Within DFT-PBEsol, Ra2Zn4AsP3 (space group Amm2) is found to have a theoretical band-gap energy of 0.0 eV.
Within DFT-HSE06, Ir4Ru (space group I4/m) is found to have a theoretical band-gap energy of 0.0 eV.
GePb3 (space group I-42d) was studied in TASK, where its theoretical band-gap energy equals 0.0 eV.
Within EV93, RbPt2Se3 (space group R-3m) is found to have a theoretical band-gap energy of 1.2 eV.
Within HSE03, SnSiP2 (space group I-42d) (keeping the ZnSiP2 lattice) is found to have a theoretical band-gap energy of 0.0 eV.
Within BEEF-vdW, Sc5Nb2O12 (space group C2/m) is found to have a theoretical band-gap energy of 0.0 eV.
Within HISS, Ga8P7As (space group F-43m) is found to have a theoretical band-gap energy of 2.4 eV.
TiMo2Ir (space group F-43m) (keeping the TiMo2Al lattice) was studied in TPSS, where its theoretical band-gap energy equals 0.0 eV.
Within WC, ZrTi2Pt3Si3 (space group P3m1) is found to have a theoretical band-gap energy of 1.0 eV.
Within DFT-HSE06, Ca4SeS2Te (space group Pmmm) is found to have a theoretical band-gap energy of 2.7 eV.
Pt4Pd6LiAu (space group I4/mmm) was studied in TM, where its theoretical band-gap energy equals 0.0 eV.
Ca4AsSe2Cl (space group I4/mmm) was studied in DD-r²SCANH, where its theoretical band-gap energy equals 2.7 eV.